Computed values

NOSe$_2$ [P$\bar{1}$], external pressure of 2 GPa by r2SCAN+D3(BJ) -> V/N 17.5 Å³/atom
MnO$_2$Zn [P$\bar{4}$m2] by vdW-DF-cx -> V/N 12.5 Å³/atom
GeSi$_3$TiW [P4/mmm] by GGA-PBEsol -> V/N 14.0 Å³/atom
MgO$_2$Zn [Pmmn], external pressure of 4 GPa by PET-OMat-S (machine-learned potential) -> V/N 9.7 Å³/atom